a mean-field microkinetic model on optB88-vdW//rev-vdW-DF2 (worse than guessing on published processes) run on thermal ALD of TaSi2 on Si-terminated TaSi2(10-12) from Ta(CH3)3Cl2, then Si2Cl6, then H2, doses: 10 Pa for 2 s then 100 Pa for 10 s then 100 Pa for 10 s, with 5 s purges (remark: this model missed its lab check; the model has no sink for the precursor's carbon, so any that stays limits growth; saturation is unsure, as dense layers rebuild the surface; no growth of TaSi2, with solid TaC favoured; that may be false, as this functional puts deposition too far uphill; not yet steady) finished: net growth per cycle (GPC) of Si at 200 °C = -0.043 atoms/nm², net growth per cycle (GPC) of Ta at 200 °C = 0.00 atoms/nm², net growth per cycle (GPC) of Si at 300 °C = -0.0063 atoms/nm², net growth per cycle (GPC) of Ta at 300 °C = 0.00 atoms/nm²